According to optB88-vdW//rev-vdW-DF2, the reaction Ru(dmbd)* → Ru(CH3C(CH)C(CH2)CH3)* + H* on Ru(10-11) (dmbd: 2,3-dimethylbutadiene) (remark: this method puts whole depositions too far uphill) has a ΔE of reaction with adsorbates at infinite separation of -0.21 eV.
At the RPBE//rev-vdW-DF2 level, the reaction MoH2(Cp)* → MoH2* + (Cp)* on Mo(110) (remark: this method puts whole depositions too far uphill) shows a ΔE of reaction with adsorbates at infinite separation of 0.55 eV.